{"formula": "Hg3Zn2Te5", "sg": "I-4m2", "xc": "PET-OMAD-S+D3(BJ) (machine-learned potential)", "E_form [eV per atom]": -0.14}
{"formula": "InSbO3", "sg": "#160", "xc": "DFT-r2SCAN", "E_form [eV per atom]": -1.55}